DFT results

amorphous oxide of Ga and Zn in the atomic ratio 5:1, Ga atom (bonded to 5 O; 3.91 Å from the defect) at an O vacancy (charge +2; the missing O was bonded to 1 Ga and 2 Zn; nearest metals Ga at 2.3 Å, Zn at 2.9 Å, Ga at 2.9 Å, Zn at 2.9 Å and Ga at 3.3 Å) by HSE06 on r2SCAN geometries (remark: such values missed their lab check; a learned potential made the glass) -> nuclear quadrupole coupling constant C_Q of ⁷¹Ga 17.3 MHz